First-principles data

- a W vacancy near the interface of h-BN on monolayer WSe2, 3.2 Å into the monolayer WSe2 from interface 2, at a site bonded to 6 Se: HSE06+D3(BJ) (remark: one site in one model; shallow levels aren't counted; includes a wider rearrangement of the stack; the carrier is trapped on other atoms nearby) stable charge with the Fermi level at the VBM of monolayer WSe2 0.00 e, stable charge with the Fermi level at the CBM of monolayer WSe2 -2 e